## UAl3 (space group Pm-3m), (111) surface
RPBE results
RPBE adsorption energy of Cl: -1.82 eV
OH adsorption energy (RPBE): -1.41 eV
energy of adsorption of Cl minus that of OH using the Hammer–Hansen–Nørskov revised PBE (RPBE) functional: -0.41 eV

## Rb$_{2}$NiF$_{6}$ (rubidium hexafluoronickelate(IV)) (space group Fm$\bar{3}$m)
DD-r2SCANH with spin-orbit coupling results
excess of the smallest direct bandgap over the fundamental bandgap at the DD-r2SCANH level: 0.02 eV

## Li2SrO2 (space group Pnma)
r²SCAN results
theoretical density: 4.02 g cm⁻³
signed distance to the hull of all other phases (positive above): 84 meV atom⁻¹
cohesive energy per atom: 4.42 eV atom⁻¹

## La$_{2}$ZnTiO$_{6}$ (lanthanum zinc titanate) (space group R$\bar{3}$), (10$\bar{1}$4) face
r²SCAN results
ionisation energy: 6.13 eV

## Sb$_{2}$Te$_{5}$O$_{16}$F$_{8}$ (space group P$\bar{1}$)
HSE06+D3 results
calculated energy band gap: 3.41 eV

## intermetallic Y$_{2}$Hf$_{4}$W$_{9}$Re$_{3}$ (space group C2/m)
GGA-PBE results
V/N: 18.7 A^3/atom

## Cu2GaAl2 (space group P-3m1), (10-10) surface
r²SCAN results
workfunction: 4.60 eV

## yttrium ruthenium tin carbide (Y$_{2}$Ru$_{2}$SnC) (space group Immm)
r²SCAN results
theoretical density: 6.99 g cm⁻³
cohesive energy per atom: 5.74 eV atom⁻¹
electronic DOS g(E$_{F}$): 0.258 per eV per atom